Task: estimate the DFT-HSE06 result for TiAg (P4/mmm).
Answer: elastic constant C44 65.12 GPa

Q: What does MACE-MPA-0 (machine-learned potential) give for Zn3In2Se6 (#146)?
A: The elastic constant C44 is 14.12 GPa, the Poisson's ratio (Hill average) is 0.297, the longitudinal speed of sound in a polycrystal is 3.538 km/s, the transverse speed of sound in a polycrystal is 1.902 km/s and the elastic Debye temperature is 211.3 K.